1. Ca2NiRh3Sb4 in P-4m2, 121Sb Mössbauer spectrum: r2SCAN mean isomer shift against InSb 1.69 mm/s
2. monoclinic C₁₂H₁₁ClFeO in P2₁, No. 4, 57Fe Mössbauer effect: r2SCAN+rVV10 isomer shift against α-iron (Fe) 0.39 mm/s, quadrupole splitting (Fe) 1.79 mm/s, field gradient Vzz (Fe) 10.6 ×10²¹ V/m², field gradient's asymmetry (Fe) 0.26
3. InSbS2 in R-3m: r2SCAN+rVV10 colour CIELAB (L*) 72, colour CIELAB (a*) -4, colour CIELAB (b*) 6, colour CIELAB (C*) 7
4. PbGa2O5 in Cmcm: r2SCAN hole mass (along c) 0.54 m_e, hole mass (along b) 5.1 m_e, hole mass (along a) 8.7 m_e
5. orthorhombic HoNiGe in Pnma, No. 62: r2SCAN mean interband ε2 from 800 to 2500 nm 18
6. orthorhombic Y₃MgN in Cmmm, No. 65: r2SCAN resistivity times mean free path along worst axis 82.9 ×10⁻¹⁶ Ω m²
7. tetragonal Zn₂CoO₄ in P4₁22, No. 91: r2SCAN+U shifted to the HSE06 gap refractive index at long wavelengths 2.53, electronic permittivity 6.40, refractive index at 589 nm 2.86, birefringence at long wavelengths 0.142, birefringence at 589 nm 0.214, onset of direct absorption at 1 per μm 2.49 eV
8. Sc2Zr4Sn3C3 in C2/c: r2SCAN plasma frequency 3.94 eV, rms Fermi velocity 5.76 ×10⁵ m/s, resistivity times mean free path 19.8 ×10⁻¹⁶ Ω m², lowest plasma frequency 2.67 eV, highest plasma frequency 4.45 eV, resistivity times mean free path along best axis 16.5 ×10⁻¹⁶ Ω m²
9. monoclinic CeBr₂Cl₂ in P2/c, No. 13: r2SCAN+rVV10 elastic constant (C11) 14.8 GPa, elastic constant (C12) 7.2 GPa, elastic constant (C13) 6.8 GPa, elastic constant (C22) 13.9 GPa, elastic constant (C23) 6.4 GPa, elastic constant (C33) 24.1 GPa
10. Ba6S5F in C2/m: r2SCAN+rVV10 resistivity times mean free path along worst axis 52.4 ×10⁻¹⁶ Ω m²
11. tetragonal LaGa₂Sn in P4/mmm, No. 123: r2SCAN width of hyperbolic range 0.00 eV, mean interband ε2 from 800 to 2500 nm 42
12. tetragonal Sr₂MgAu₃Ga₄ in P-4m2, No. 115: r2SCAN wavelength (dip in reflectance) 720 nm, reflectance (dip in reflectance) 59 %